DFT results

| formula | symmetry | system | theory | substitution energy [eV] |
|---|---|---|---|---|
| In7P2Sb5 | P1 | substitutional sulfur impurity at the antimony site (site 5 of 5), 1 in 10 | PET-MAD-S 1.6 (machine-learned potential) | -0.5 |
| CdZn3S3Te | Cm | P substituting for S (site 3 of 3), 1 in 12 | PBEsol | 1.3 |